DFT results

Si_db (back-bonded to two Si and one O) in the vicinity of the interface of HfO2/SiO2 on a Si(001) substrate (model no. 2), 0.5 Å into the Si from interface 1, the upper (001) face of Si against SiO2, total charge 0, reaction: Si• + H2 → Si-H + H by HISS (remark: one path at one site in one model; the same calculation in HSE06 missed its lab check) => asymptotic reaction energy (separated reactants to separated products) 0.81 eV